DFT results

| Compound | Symmetry | Case | Functional | Remark | Formation energy from the elements [eV atom⁻¹] |
|---|---|---|---|---|---|
| orthorhombic Ti4Pd2Si3Ge | Amm2, #38 | - | DFT (r2SCAN) | - | -0.8 |
| monoclinic TiNb2TaC4 (titanium niobium tantalum carbide) | P2/m, #10 | - | DFT (PBEsol) | - | -0.8 |
| rhombohedral Al3Te2 (aluminum telluride) | R-3m, #166 | - | MACE-MPA-0 (machine-learned potential) | - | -0.1 |
| rhombohedral La2ScAlO6 (lanthanum scandium aluminum oxide) | R-3, #148 | - | WC | - | -3.5 |
| tetragonal Pb3CdSe4 (lead cadmium selenide) | I4/mmm, #139 | - | TM | - | -0.5 |
| Co2Ag3Cu3 | Amm2 | - | DFT (PBEsol) | - | 0.3 |
| MgTaIr2 | P4/mmm | - | DFT (r2SCAN) | - | -0.6 |
| triclinic Rb2AuI3Br2 | P-1, #2 | - | DFT (PBEsol) | - | -1.0 |
| tetragonal ZrPd5Ga intermetallic | P4/mmm, #123 | - | rMS-RPBEl | doubtful: it includes the strain energy of another functional's geometry | -0.8 |
| monoclinic Nb4Se3S5 | Cm, #8 | Cm chemical order, 50% hetero-pairs | DFT (LDA) | doubtful: it includes the strain energy of another functional's geometry | -1.0 |
| orthorhombic PbHg2Zn3Se6 (lead mercury zinc selenide) | Pmm2, #25 | - | vdW-DF-cx | doubtful: it includes the strain energy of another functional's geometry | -0.4 |
| D022 VPd3 | I4/mmm, #139 | - | MACE-MPA-0 (machine-learned potential) | - | -0.2 |
| HfPdFeGa | I-4m2 | - | rev-vdW-DF2 | doubtful: it includes the strain energy of another functional's geometry | -0.5 |
| monoclinic Rb2NbBr2I4 | C2/m, #12 | - | revTPSS | doubtful: it includes the strain energy of another functional's geometry | -1.2 |
| tetragonal AgSc4AlSe8 (silver scandium aluminum selenide) | P-42m, #111 | - | DFT (PBEsol) | - | -1.1 |
| trigonal Hf2TaPtS8 (hafnium tantalum platinum sulfide) | P3m1, #156 | - | DFT (r2SCAN) | doubtful: it includes the strain energy of another functional's geometry | -1.3 |